## OH-terminated α-cristobalite SiO2(101) with 4.9 single Si-OH groups per nm², band of the Si-O stretch of OH bonded to Si (mixed with the bend of OH bonded to Si; the lower in wavenumber of 2 such; 2 modes per cell) at the reacting site after the step O-SiH2I* + H2O → O-SiH2(OH)* + HI (earlier: SiH2I2 binds at O-H and loses I as HI), supercell cross-section 1.6 nm²
r2SCAN+rVV10 results
remark: such values missed their lab check in r2SCAN+rVV10; the product may have lower forms
minimum harmonic wavenumber among the band's modes: 871 cm^-1
harmonic vibrational frequency of the band's highest mode: 898 cm^-1
harmonic wavenumber ν̃ probed by a surface-normal electric field: 894 cm^-1
ω_harm (E ∥ surface): 887 cm^-1